Calculated properties

Ti4Cu2AlPt3 intermetallic [#38] | DFT-PBEsol | density of states within about 0.4 eV of the Fermi level: 0.943 states/eV per atom | energy of mixing from Ti2CuAl2 and Ti2CuPt2 in the I4mm structure: -46.90 meV/atom